Simulation summary

[r²SCAN] β-Si₃N₄ (P6₃/m), Oᵢ center, total spin moment of 0 μB in the 0 charge state and 1 μB in the -1 charge state (remark: one charge is never the lowest (negative U)): mass-weighted displacement ΔQ between the charge states (0/-1) = 2.51 amu^½ Å, largest displacement of an atom between the charge states (0/-1) = 0.43 Å
[r²SCAN] zinc-blende SiGe, Hg_Si center, chemically ordered alloy, total spin moment of 1 μ_B in the -1 charge state and 0 μ_B in the -2 charge state (remark: less sure for a partly filled level): mass-weighted displacement ΔQ between the charge states (-1/-2) = 1.19 amu^½ Å, largest displacement of an atom between the charge states (-1/-2) = 0.04 Å
[HISS] baddeleyite-type HfO₂, Taᵢ center, total spin moment of 0 μB in the +1 charge state and 1 μB in the 0 charge state: mass-weighted displacement ΔQ between the charge states (+1/0) = 5.98 amu^½ Å, largest displacement of an atom between the charge states (+1/0) = 0.47 Å
[HISS] diamond cubic Si, Sn_Si–Siᵢ center, total spin moment of 1 μB in the +1 charge state and 0 μB in the 0 charge state, with a metastable structure in the +1 charge state (remark: one charge is never the lowest (negative U); it has rearranged away from the named sites; the pair isn't bound at some charges): mass-weighted displacement ΔQ between the charge states (+1/0) = 9.08 amu^½ Å, largest displacement of an atom between the charge states (+1/0) = 1.29 Å